Computed values

According to DFT (PBE), the (001) surface of Mg4ZnO5 [Immm] (22.6 Å film) has an average nearest-neighbor distance ⟨d_NN⟩ of 2.094 Å, a distance between the top and bottom atomic planes of the slab of 21.02 Å and a shortest interatomic distance of 1.999 Å.